gaseous Rh(acac), name: (acetylacetonato)rhodium
functional: CCSD(T)//ωB97X-D3(BJ)
remark: not checked against measurements; a ground state's spin is unsure; spin-contaminated
vertical electron affinity: 0.51 eV

gaseous CoH(iPr-amd), name: (N,N'-diisopropylacetamidinato)hydridocobalt
functional: B2GP-PLYP-D3(BJ)//ωB97X-D3(BJ)
remark: not checked against measurements; the double hybrid and the other functionals disagree; spin-contaminated; an electronic state is unsure
vertical electron affinity: -0.35 eV